Calculated properties

high quartz (silica), +4.5% (0001) biaxial strain by DFT-PBEsol -> mean electron effective mass 0.52 m_e; vs measured: SiO2 (amorphous): electron mass 0.5 m_e (film, tunnelling effective mass, thermally grown thin oxide, Fowler-Nordheim tunnelling)
orthorhombic magnesium germanium nitride, +3% strain along the [010] axis, no transverse cell relaxation by DFT-PBEsol -> mean electron effective mass 0.23 m_e